Formula	Space group	Case	Theory	Remark	Specific surface energy [J/m²]	expt.
tin (Sn)	Fm-3m, #225	(111) face, 13.9 Å slab	PBEsol	-	0.38	Sn (I41/amd): mean surface energy = 0.673 J/m² (at melting point, in vacuum, zero creep)
Au2NaK	P4/mmm, #123	(110) face, 8.0 Å slab	PBE	-	0.22	-
Pb2SSe	R-3m, #166	(11-20) face, 6.5 Å slab	PBE	-	0.52	-
KO4Br	I4_1/a, #88	(001) face, 9.8 Å slab	SevenNet-l3i5 (machine-learned potential)	-	0.12	-
CuAu-type InMg	-	(110) face, 9.1 Å slab	PET-MAD-S 1.6 (machine-learned potential)	-	0.62	-
Ag3Mg	I4/mmm, #139	(100) face, 8.2 Å slab	PBE	doubtful: it includes the strain energy of another functional's geometry	0.87	-
AuPd2Mn3	Cmmm, #65	(010) face, 12.0 Å slab	PBE	doubtful: it includes the strain energy of another functional's geometry	1.53	-
TaNbC2	P4/mmm, #123	(110) face, 9.0 Å slab	PBEsol	doubtful: it includes the strain energy of another functional's geometry	1.87	-
copper (Cu)	-	(110) face, 8.8 Å slab	PET-OMAD-S (machine-learned potential)	-	1.97	Cu (fcc, Fm-3m): mean surface energy = 1.7 J/m²
CoVZr2H6	Amm2, #38	(010) face, 7.2 Å slab	MACE-MPA-0 (machine-learned potential)	-	1.48	-
Cd3S2Se	P3m1	(11-20) surface, 6.4 Å film	rev-vdW-DF2	doubtful: it includes the strain energy of another functional's geometry	0.48	-
K2PtC2	P-3m1	(11-20) surface, 12.7 Å film	PBEsol	-	0.43	-
AlNb	P-6m2, #187	(11-20) face, 7.3 Å slab	PBEsol	doubtful: it includes the strain energy of another functional's geometry	2.02	-
MoPt2-type Pt2V	-	(001) face, 8.4 Å slab	r2SCAN+rVV10	doubtful: it includes the strain energy of another functional's geometry	2.78	-
NbHfCN	R3m, #160	(11-20) face, 9.6 Å slab	MACE-MPA-0 (machine-learned potential)	-	2.51	-
zinc-blende aluminium phosphide	F-43m, #216	(110) face, 11.6 Å slab	PBE	-	0.90	-
β-tin Si	I41/amd	(001) surface, 9.8 Å film	PET-OMAD-S (machine-learned potential)	-	1.11	Si (Fd-3m): surface energy = 1.24 J/m²
W2VN3	Amm2, #38	(010) face, 5.7 Å slab	r2SCAN+SOC	doubtful: it includes the strain energy of another functional's geometry	2.33	-
LuRbOS	R3m, #160	(11-20) face, 3.7 Å slab	MACE-MPA-0 (machine-learned potential)	-	0.34	-
magnesia (MgO)	-	(110) face, 4.5 Å slab	PET-OMAD-S+D3(BJ) (machine-learned potential)	-	2.96	MgO (Fm-3m): mean surface energy = 1 J/m² (298 K)
CoRhAl2	P4/mmm	(110) surface, 4.2 Å film	PBE	-	2.07	-
AlInSb2	R3m, #160	(11-20) face, 9.0 Å slab	PBE	doubtful: it includes the strain energy of another functional's geometry	0.44	-
InScN2	P3m1, #156	(11-20) face, 3.6 Å slab	PBE	-	1.25	-
B2 HfCo	Pm-3m	(110) surface, 11.2 Å film	PBE	-	1.72	-